## oxidative addition reaction Rh(CH2CHCH2)(CO) + H2S → RhH(CH2CHCH2)(SH)(CO) in the gas phase
ωB97M-V//ωB97X-D3(BJ) results
κ_Eck at 100 °C for the highest-lying TS: 1
κ_Eck at 200 °C for the highest-lying TS: 1
κ_Eck at 300 °C for the highest-lying TS: 1
κ_Eck at 400 °C for the highest-lying TS: 1

## second transition state in the aqueous cleavage of the Si-O bond of SiF-O at a corner of the prism Si6O9, on the edge between its two triangles, whose other corners bear H (a cluster model of SiO2) by HF2⁻, 3 further explicit waters, etchant at 1 mol/L, associative path; at this point: Si-F forms and H transfer
B3LYP-D4/C-PCM results
silicon–oxygen separation along the bond to the leaving group: 1.701 Å
imaginary-mode frequency ν_i (magnitude): 126 cm^-1
bond-forming Si–F distance: 2.215 Å
entering group–reaction centre–leaving group angle: 178 °

## bare GaP(110), etch step CHF3(g) → CHF2 (on 1 P) + F (on 1 Ga) (CHF3 breaking its C-F bond), 1.25 nm² cell
r2SCAN+rVV10 results
remark: not checked against measurements
binding energy of the reactant on the surface before reaction (negative if bound): -0.33 eV
reaction energy from the separated reactants to the product: -1.00 eV

## wurtzite aluminum nitride (space group No. 186), O at the N position neighboring Hf at the Al position, charge -1, spin 1/2, about Cs symmetry, nucleus: Hf with 1 O at 2.08 Å and 4 N at 2.09 to 2.84 Å, part of the defect and with the most spin
PBEsol on HSE06 geometries results
integrated spin magnetization in the atom's Voronoi volume: 0.373 electrons